Calculated properties

Crystal, Space group, Method, Remark, Average electron effective mass [m_0]
In2Al2As3Sb, Pmm2, DFT-PBEsol, -, 0.04
BaSrBi2O2S3, Cm, DFT-r2SCAN, doubtful, 0.46
NaLiSn2I6, R3, MS0, doubtful, 0.50
Be2Si2P3Sb, C2, TASK, -, 0.28
Ca3Zn3BiSb2H3, R3, MS0, -, 0.23
LaSc2F3At6, Cm, r2SCAN+D3(BJ), doubtful, 0.97
Rb2AuI, P4/mmm, DFT-r2SCAN, -, 0.41
Rb3TaTe2Po2, Fmm2, r2SCAN+D3(BJ)-ATM, -, 0.88
Cu3TaS2Te2, Cmm2, DFT-PBEsol, -, 0.96
Mg2Zn2SnPbO8, C2/m, r2SCAN+rVV10, -, 0.26
NaCaBN2, I-4m2, EV93, -, 0.54
InAlBP3, Pmn2_1, DFT (LDA), -, 0.36